Q: What does r2SCAN give for Co6BaAs2 in P4/mmm (+2.4% biaxial strain in the (001) plane, other dimensions held)?
A: The density of states within about 0.2 eV of the Fermi level is 0.769 states/eV per atom, the spin polarisation near the Fermi level is -54.87 % and the largest spin moment on one atom is 2.075 μB.

Task: estimate the PBEsol result for CuNi2Mo in P4/mmm.
Answer: volume 12 Å³ per atom

Q: What does r2SCAN give for HgZn2Co3Zr3 in Amm2 (-1.5% biaxial strain in the (001) plane) (remark: doubtful)?
A: The volume is 16 Å³ per atom.

Q: What does HSE06+D3 give for CB4Cl6O in R3m (at 0.5 GPa)?
A: The computed smallest direct gap is 5.453 eV.